r²SCAN+rVV10 run on hydroxylated monoclinic HfO2(-111), with 2.3 terminal OH and 2.3 bridging OH per nm², reaction O-H* + GaEt3 → O-GaEt2* + C2H6 (first ligand exchange), 1.31 nm² cell (remark: not checked against measurements; includes a rearrangement after desorption; other bonds change too) finished: desorption energy of the gaseous product = -0.70 eV